Simulation summary

[r²SCAN shifted to the HSE06 gap] Zn5TeSe4 in I-4m2: index of refraction at 589 nm for light polarized perpendicular to the c-axis = 2.80, c-axis refractive index at 589 nm = 2.76
[r²SCAN] Tm5NiPb3 in P63/mcm: Tm-5d N(E_F) per eV per Tm atom = 0.91, Ni-3d N(E_F) per eV per Ni atom = 0.38, Pb-6s N(E_F) per eV per Pb atom = 0.019, Pb-6p N(E_F) per eV per Pb atom = 0.20
[r²SCAN+U+rVV10] K2TlCu2Cl6 in C2/m: density of states at the Fermi level with spin-orbit coupling = 0.50 per eV per atom
[r²SCAN] WPt12Cu3 in P4/mmm, #123: average QTAIM atomic volume of W = 12.2 Å³, average QTAIM atomic volume of Pt = 16.0 Å³, average QTAIM atomic volume of Cu = 10.1 Å³
[r²SCAN+rVV10 shifted to the HSE06 gap] Ca2CeThP4 in P2/m: theoretical energy difference ΔE (absorption onset minus band gap) = 0.13 eV, direct optical absorption onset E_onset at 10 μm⁻¹ = 1.28 eV, absorption coefficient at 589 nm from direct transitions = 33 per μm, theoretical maximum power conversion efficiency of a 0.5 μm thick solar cell from direct absorption = 28.0 %
[r²SCAN+rVV10] K3TlTh2S6 in C2/m, #12: density of states effective mass for electrons = 1.8 mₑ, effective density of states in the conduction band at 300 K = 6.1e+19 per cm³, splitting between the lowest and second-lowest conduction bands = 0.33 eV, valence-band hole effective mass = 1.5 mₑ, m_dh* = 1.7 mₑ, valence band effective density of states N_v at 300 K = 5.7e+19 per cm³
[r²SCAN] Ag2CuGaS4 in I-4, #82: shear modulus = 13.3 GPa, Young's modulus E = 37.5 GPa, Poisson's ratio = 0.41, ρ_calc = 4.81 g/cm3, K = 72.1 GPa, universal elastic anisotropy (A_U) = 2.2
[r²SCAN+U] RaFeO3 in R3m, #160: magnetic moment per atom = 0.0 μB per atom